First-principles data

According to r2SCAN, Zr2Ta2NbNi (space group C2/m) has a cell volume per atom of 18.7 Å3/atom.
According to PBEsol, AlCuTe2 (space group I-42d, no. 122) (+1.6% axial strain in the [100] direction) has an average electron effective mass of 0.10 m₀.
According to PBEsol, Ga2InB2Sb5 (space group R3m, no. 160) has an enthalpy of formation of 0.29 eV atom⁻¹.
At the HSE06 level, Mn3W4 (space group R-3m, no. 166) (in the unit cell of W4Mo3) shows an average DOS within approximately ±0.2 eV of the Fermi level of 0.436 states/eV per atom, a spin polarisation near the Fermi level of -11.12 % and a largest on-site spin moment of 4.126 μ_B.